Task: estimate the r2SCAN meta-GGA result for Sr on W's site in WO3 in P21/c.
Answer: shortest Sr–O separation, defect charge -2 2.30 angstrom, Sr off-site displacement, q = -2 0.36 angstrom, shortest Sr–O separation, defect charge -4 2.28 angstrom and Sr off-site displacement, q = -4 0.16 angstrom